Simulation summary

Na₂Cu₂PaSe₄ [C2/m] was studied in DFT-r2SCAN, where its unsigned on-site spin magnetic moment (Pa, w/ SOC) equals 0.88 μB.
Sr₂CaAmO₆ [P2₁/c] was studied in DFT-r2SCAN, where its unsigned on-site spin magnetic moment (Am, w/ SOC) equals 2.95 μB and its total spin mag. moment incl. SO coupling equals 2.88 μB per formula unit.